When Au₂Y₃Zn (P4/mmm) is calculated with r2SCAN meta-GGA, the ΔH_f is -0.8 eV atom⁻¹.
When GaI₅Na₄ (C2/m) is calculated with HSE06 hybrid DFT, the ΔH_f is -1.3 eV atom⁻¹.